DFT results

1. Au2Cu2SnSb in I4mm, +2% biaxial strain in the (001) plane, other dimensions held: PBEsol (remark: without LO-TO splitting) highest phonon wavenumber at q = 0 (without LO–TO splitting) 175 cm^-1
2. KHg2AlS4 in I222: r2SCAN (remark: without LO-TO splitting) highest phonon wavenumber at q = 0 (without LO–TO splitting) 433 cm^-1
3. Pb2ZnS3 in Cmcm: PBEsol (remark: without LO-TO splitting) highest phonon wavenumber at q = 0 (without LO–TO splitting) 319 cm^-1
4. Ag3NbO4 in Imm2: r2SCAN (remark: doubtful: it relaxed to a cell whose proportions differ from the given one's by over 8%; without LO-TO splitting) highest phonon wavenumber at q = 0 (without LO–TO splitting) 861 cm^-1
5. Ti4Nb3 in R-3m: HSE06 (remark: without LO-TO splitting) highest phonon wavenumber at q = 0 (without LO–TO splitting) 296 cm^-1
6. YInGe2O7 in C2, +2% biaxial strain in the (001) plane, other dimensions held: PBEsol (remark: without LO-TO splitting) highest phonon wavenumber at q = 0 (without LO–TO splitting) 857 cm^-1
7. CsCl-type CaPd in Pm-3m: PBEsol (remark: without LO-TO splitting) highest phonon wavenumber at q = 0 (without LO–TO splitting) 162 cm^-1
8. MgCd2HgSSe3 in Pm: PET-OMAD-S (machine-learned potential) (remark: without LO-TO splitting) highest phonon wavenumber at q = 0 (without LO–TO splitting) 311 cm^-1